Computed values

| compound | symmetry | system | method | remark | result |
|---|---|---|---|---|---|
| ordered In0.5Ga0.5AlO3 | Cm | - | PBEsol+D3(BJ) | - | CBM effective mass 0.29 m_0 |
| paraelectric NbLiO3 | - | - | DFT-PBE | doubtful | CBM effective mass 0.57 m_0 |
| ReTaS4 | P-6m2 | - | DFT (r2SCAN) | - | electronic DOS in a window of about ±0.2 eV centered on the Fermi energy 0.663 states/eV per atom |
| ZrTaB2 | P4/mmm | on the lattice of ZrTaC2 | r²SCAN+rVV10 | - | electronic DOS in a window of about ±0.2 eV centered on the Fermi energy 0.273 states/eV per atom; Fermi-surface average of v_F 8.703 10⁵ m/s |
| ordered HgS0.6Se0.4 | R-3m | - | WC | doubtful | electronic DOS in a window of about ±0.2 eV centered on the Fermi energy 0.354 states/eV per atom |
| BiO2 | P42/mnm | uniaxial strain ∥ [001]: +1.2% | DFT (r2SCAN) | - | lattice parameter a 5.087 angstrom; lattice parameter c 3.582 angstrom; volumetric mass density 8.634 g/cm³; ⟨d_NN⟩ 2.221 angstrom; min. Bi–1NN distance 2.221 angstrom; longest Bi–neighbour distance in the first coordination sphere 2.259 angstrom |
| ordered Si3.5Ge0.5C3 | R3m | at p = 3 GPa | r²SCAN+rVV10 | - | electronic DOS in a window of about ±0.4 eV centered on the Fermi energy 0.111 states/eV per atom |
| Al2Ga3ScN6 | P3m1 | - | DFT (r2SCAN) | - | average high-frequency dielectric constant 5.200 |